Simulation summary

SevenNet-0 (machine-learned potential) run on Si3Bi4 in P-43m, P = 2 GPa finished: volume = 29.8 Å³ per atom
DFT-PBEsol run on Lu2Cu2SrPbTe6 in Amm2 finished: volume = 27.4 Å³ per atom
DFT-PBEsol run on Pd5SnPb in P4/mmm finished: density of states within about 0.2 eV of the Fermi level = 0.240 states/eV per atom
DFT (r2SCAN) run on GeSn4S7Se3 in P3m1 (remark: doubtful: it includes the strain energy of another functional's geometry) finished: energy of formation = -0.41 eV per atom
evGW@r²SCAN run on B2PAs in R3m, (10-10) in-plane biaxial strain of +2.4%, no out-of-plane cell relaxation finished: theoretical band gap = 1.65 eV
hybrid DFT (HSE06) run on WAs2 (tungsten diarsenide) in Cmc21 finished: theoretical band gap = 0.00 eV
HSE12+SOC run on BiSe2 (bismuth diselenide) in P-1, P = 3 GPa finished: theoretical band gap = 0.37 eV
DFT (LDA) run on MnFeGe in Pmmn, (001) in-plane biaxial strain of +2.4%, no out-of-plane cell relaxation finished: density of states within about 0.2 eV of the Fermi level = 0.682 states/eV per atom, spin polarisation near the Fermi level = -33.09 %, largest spin moment on one atom = 2.620 μB, magnetocrystalline anisotropy (positive for an easy axis) = -0.071 meV/atom, magnetocrystalline anisotropy per volume (positive for an easy axis) = -0.893 MJ/m³, orbital moment of the most magnetic element = 0.038 μB
DFT-PBEsol run on Y6FeAs2 in P-62m finished: net moment = 0.01 μB per atom
HSE06+D3(BJ) run on C7H3F2N in P21/m (remark: doubtful) finished: hole mass (harmonic mean over directions) = 3.096 m_e
r²SCAN+D3(BJ) run on Ne in Fm-3m (remark: doubtful: two programs disagree under rVV10) finished: hole mass (harmonic mean over directions) = 5.445 m_e
DFT-PBEsol run on CaPd4O8 in R-3m, +1.5% equibiaxial strain in (0001) finished: volume = 14.0 Å³ per atom
PET-OMat-S (machine-learned potential) run on YCd4 in Pmma finished: energy of formation = -0.21 eV per atom
DFT-PBEsol run on LaAu in R-3m finished: density of states within about 0.2 eV of the Fermi level = 0.944 states/eV per atom, mean Fermi velocity = 4.535 10⁵ m/s, energy relative to the Pnma structure = 153.0 meV/atom, shear modulus (Hill average) = 9.74 GPa, Young's modulus (Hill average) = 27.84 GPa, Poisson's ratio (Hill average) = 0.428
DD-PBE0 run on C4H3BrN2 in P21/c finished: theoretical band gap = 5.94 eV
DFT-PBEsol run on PtAgF6 in C2/m finished: energy of formation = -1.26 eV per atom